BaCuS3Y (Cmcm) was studied in AMSET (on r2SCAN's bands), where its photodiode electron mobility μ_n equals 23.7 cm²/Vs and its mobility μ_p of holes in the photodiode material equals 10.5 cm²/Vs.
Within AMSET (on r2SCAN's bands), N11Si6Y3 (P4bm) is found to have a photodiode electron mobility μ_n of 5.0 cm²/Vs and a mobility μ_p of holes in the photodiode material of 10.0 cm²/Vs.
Within AMSET (on r2SCAN's bands), BrLaPt (P-3m1) is found to have a photodiode electron mobility μ_n of 1.1 cm²/Vs and a mobility μ_p of holes in the photodiode material of 1.0 cm²/Vs.
Within AMSET (on r2SCAN's bands), BaO2Zn (P3_121) is found to have a photodiode electron mobility μ_n of 47.5 cm²/Vs and a mobility μ_p of holes in the photodiode material of 2.6 cm²/Vs.
Within AMSET (on r2SCAN's bands), Na3O4V (Pmn2_1) is found to have a photodiode electron mobility μ_n of 0.3 cm²/Vs and a mobility μ_p of holes in the photodiode material of 0.2 cm²/Vs.
Within AMSET (on r2SCAN's bands), KAgO (I4/mmm) is found to have a photodiode electron mobility μ_n of 16.6 cm²/Vs and a mobility μ_p of holes in the photodiode material of 1.0 cm²/Vs.
AlCuHg2S4 (I-42m) (wavelength: 940, thickness: 600, diameter: 5, bias: 1.2, gap: HSE06, bands: hse06) was studied in AMSET (on HSE06's bands), where its photodiode electron mobility μ_n equals 148.8 cm²/Vs and its mobility μ_p of holes in the photodiode material equals 3.2 cm²/Vs.
BaGa2Se4 (Cccm) was studied in AMSET (on r2SCAN's bands), where its photodiode electron mobility μ_n equals 48.0 cm²/Vs and its mobility μ_p of holes in the photodiode material equals 13.1 cm²/Vs.
Within AMSET (on r2SCAN's bands), Ba2ZnSe3 (Pnma) is found to have a photodiode electron mobility μ_n of 23.7 cm²/Vs and a mobility μ_p of holes in the photodiode material of 8.4 cm²/Vs.
CuScS2 (R-3m) was studied in AMSET (on r2SCAN's bands), where its photodiode electron mobility μ_n equals 35.4 cm²/Vs and its mobility μ_p of holes in the photodiode material equals 55.0 cm²/Vs.
Within AMSET (on r2SCAN's bands), wurtzite BeO (P63mc) is found to have a photodiode electron mobility μ_n of 463.5 cm²/Vs and a mobility μ_p of holes in the photodiode material of 131.6 cm²/Vs.
Ag2BeGeSe4 (I-4) was studied in AMSET (on HSE06's bands), where its photodiode electron mobility μ_n equals 380.6 cm²/Vs and its mobility μ_p of holes in the photodiode material equals 57.9 cm²/Vs.
RbReO4 (I41/a) was studied in AMSET (on r2SCAN's bands), where its photodiode electron mobility μ_n equals 0.8 cm²/Vs and its mobility μ_p of holes in the photodiode material equals 0.2 cm²/Vs.
Cl6CsNb (C2/c) was studied in AMSET (on r2SCAN's bands), where its photodiode electron mobility μ_n equals 0.6 cm²/Vs and its mobility μ_p of holes in the photodiode material equals 0.3 cm²/Vs.
Within AMSET (on r2SCAN's bands), ordered MgSe0.8S0.2 (Immm) is found to have a photodiode electron mobility μ_n of 74.8 cm²/Vs and a mobility μ_p of holes in the photodiode material of 18.1 cm²/Vs.
Within AMSET (on HSE06's bands), AsAuS (Pca2_1) is found to have a photodiode electron mobility μ_n of 317.4 cm²/Vs and a mobility μ_p of holes in the photodiode material of 107.1 cm²/Vs.
Within AMSET (on r2SCAN's bands), AgNa3O2 (Ibam) (wavelength: 248, thickness: 2000, diameter: 50, bias: 3, gap: HSE06, bands: semilocal) is found to have a photodiode electron mobility μ_n of 35.9 cm²/Vs and a mobility μ_p of holes in the photodiode material of 20.0 cm²/Vs.
AgS3SrY (C2/m) was studied in AMSET (on HSE06's bands), where its photodiode electron mobility μ_n equals 37.7 cm²/Vs and its mobility μ_p of holes in the photodiode material equals 17.2 cm²/Vs.
Within a device simulation on DFT inputs, S5Sn2Tl2 (C2/c) (wavelength: 355, thickness: 2000, diameter: 80, bias: 5, gap: HSE06, bands: semilocal, electron mobility: 20, hole mobility: 1.5, permittivity: 10, shift: 0.7) (remark: with an input set by hand) is found to have a photodiode electron mobility μ_n of 20.0 cm²/Vs and a mobility μ_p of holes in the photodiode material of 1.5 cm²/Vs.
Within AMSET (on r2SCAN's bands), orthorhombic N2SnZn (Pna2_1) is found to have a photodiode electron mobility μ_n of 3986.1 cm²/Vs and a mobility μ_p of holes in the photodiode material of 51.0 cm²/Vs.
Within AMSET (on HSE06's bands), AgAlHg2Se4 (I-4) (wavelength: 940, thickness: 600, diameter: 5, bias: 1.2, gap: HSE06, bands: hse06) is found to have a photodiode electron mobility μ_n of 398.2 cm²/Vs and a mobility μ_p of holes in the photodiode material of 20.5 cm²/Vs.
Within AMSET (on r2SCAN's bands), BaAg2SnS4 (I222) is found to have a photodiode electron mobility μ_n of 47.3 cm²/Vs and a mobility μ_p of holes in the photodiode material of 26.1 cm²/Vs.
AgBaTe3Y (Cmcm) was studied in AMSET (on HSE06's bands), where its photodiode electron mobility μ_n equals 26.8 cm²/Vs and its mobility μ_p of holes in the photodiode material equals 49.2 cm²/Vs.
Within AMSET (on r2SCAN's bands), BaO3Si (C2/c) is found to have a photodiode electron mobility μ_n of 20.9 cm²/Vs and a mobility μ_p of holes in the photodiode material of 0.5 cm²/Vs.
Within AMSET (on HSE06's bands), ordered Mg0.6Hg0.4Se (I-4m2) (wavelength: 940, thickness: 600, diameter: 5, bias: 1.2, gap: HSE06, bands: hse06, shift: -0.13) (remark: with an input set by hand) is found to have a photodiode electron mobility μ_n of 143.6 cm²/Vs and a mobility μ_p of holes in the photodiode material of 9.5 cm²/Vs.
Mg2Te3O8 (C2/c) was studied in AMSET (on r2SCAN's bands), where its photodiode electron mobility μ_n equals 4.8 cm²/Vs and its mobility μ_p of holes in the photodiode material equals 6.7 cm²/Vs.
Within AMSET (on r2SCAN's bands), beta-NaFeO2-type MgN2Si (wavelength: 248, thickness: 2000, diameter: 80, bias: 5, gap: HSE06, bands: semilocal, hole mobility: 5) (remark: with an input set by hand) is found to have a photodiode electron mobility μ_n of 343.2 cm²/Vs.
S3SnSr (Pnma) was studied in AMSET (on r2SCAN's bands), where its photodiode electron mobility μ_n equals 24.8 cm²/Vs and its mobility μ_p of holes in the photodiode material equals 13.3 cm²/Vs.
barium tetragermanate-type BaO9Si4 (P321) was studied in AMSET (on r2SCAN's bands), where its photodiode electron mobility μ_n equals 14.6 cm²/Vs and its mobility μ_p of holes in the photodiode material equals 1.9 cm²/Vs.
Within AMSET (on HSE06's bands), bismuthinite (Bi2S3) (Pnma) is found to have a photodiode electron mobility μ_n of 25.8 cm²/Vs and a mobility μ_p of holes in the photodiode material of 7.7 cm²/Vs.
Within AMSET (on r2SCAN's bands), orthorhombic CaO3Sn (wavelength: 266, thickness: 1200, diameter: 40, bias: 3, gap: G0W0, bands: semilocal) is found to have a photodiode electron mobility μ_n of 70.0 cm²/Vs and a mobility μ_p of holes in the photodiode material of 3.3 cm²/Vs.
BeS4Zn3 (R3m) was studied in AMSET (on r2SCAN's bands), where its photodiode electron mobility μ_n equals 271.1 cm²/Vs and its mobility μ_p of holes in the photodiode material equals 34.1 cm²/Vs.